compound	space group	case	functional	remark	formation energy E_f [eV]
monoclinic Sn₄S₃Se₄Te	Pm	Vac_S (q = 0) center (site 3 of 3), 24 atoms per supercell, pure elements as reference	PET-OMAD-S+D3(BJ) (machine-learned potential)	-	1.76
tetragonal FeCaB	P4/nmm	Caᵢ (q = 0) center, 24 atoms per supercell, pure elements as reference	revTPSS	doubtful: it includes the strain energy of another functional's geometry	2.90
hexagonal CoHfYAs₂	P6₃mc	Vac_As (q = 0) center (3-fold site), 30 atoms per supercell, pure elements as reference	vdW-DF2	-	3.54
rhombohedral Ga₂Zn₂LaCa₂	R3̄m	Vac_Zn (q = 0) center, 28 atoms per supercell, pure elements as reference	HSE	doubtful: it includes the strain energy of another functional's geometry	1.43
trigonal FrAsTeO₆	P312	Liᵢ (q = 0) center, 27 atoms per supercell, pure elements as reference	GGA-PBEsol	doubtful: the cell isn't fully relaxed	0.57
monoclinic Mo₃Zr₂Si₄	P2₁/c	Vac_Mo (q = 0) center (14-fold site), 36 atoms per supercell, pure elements as reference	r²SCAN	-	1.86
monoclinic Pt₂TaSSe₅	Cm	Vac_Pt (q = 0) center (next to 1 S and 5 Se), 36 atoms per supercell, pure elements as reference	BEEF-vdW	doubtful: it includes the strain energy of another functional's geometry	0.86
hexagonal PtY₃Mg₃Si₂	P6̄2m	Pt_Mg (q = 0) center, 27 atoms per supercell, pure elements as reference	r²SCAN	-	-0.75